DFT results

1. [Cd(C$_3$H$_4$N$_2$)$_2$(H$_2$O)$_4$]²⁺ in aqueous solution, octahedral, singlet, ligand bound by 2 ring N, protonated at ring N ×2; ligand, in any protonation state: pyrazole: B3LYP-D4/C-PCM with 12 explicit outer waters d$_{av}$(Cd–N_ring) 2.310 angstrom, average Cd–O distance to the coordinated water molecules 2.382 angstrom, count of donated hydrogen bonds to outer-sphere water 10, hydrogen-bond number N$_{HB}$ (donor: outer waters, acceptor: solute) 3